First-principles data

MgHf3N4 (space group Pm-3m), neutral Mg vacancy, 32-atom cell; DFT-r2SCAN (remark: doubtful); near-Fermi-level density of states (DOS, window half-width ≈ 0.4 eV): 0.123 states/eV per atom